First-principles data

ZnInGeAs3 (space group Cm), Ce replacing In, in the growth that favours it most by r²SCAN+rVV10 with HSE06 band edges -> formation energy in the +1 charge state with the Fermi level at the valence band maximum 2.52 eV, formation energy in the 0 charge state with the Fermi level at the valence band maximum 2.46 eV, formation energy in the -1 charge state with the Fermi level at the valence band maximum 3.60 eV
HfSiO4 (space group I41/amd), Ti-vacancy pair (Ti_Hf–V_O) by HSE06 hybrid DFT (remark: some electrons of Ti_Hf–v_O(-3) may be the host's own; shallow levels aren't counted) -> lowest stable charge state q_min -3 e